WC gives a (100) film of Lu2Ni2In (about 7 Å thick) a work function Φ of 3.4 eV.
r²SCAN+rVV10 predicts that the (110) surface of Cr3Si4 [I4/mmm] (4.3 Å film) has a work function Φ of 4.6 eV.
DFT (r2SCAN) gives Mg(W) in Ba2WO5 (barium tungsten oxide) [Pnma] (1/4 substitution) a net magnetic moment of the simulation cell (spin only) of 4 μB and a largest local spin magnetic moment μ_spin of 0.880 μB.
r²SCAN+SOC predicts that Zr(Pt)^0 in ZrPtPdIn intermetallic [F-43m] (32-atom simulation cell) has a density of states within about 0.4 eV of the Fermi energy of 0.588 states/eV per atom.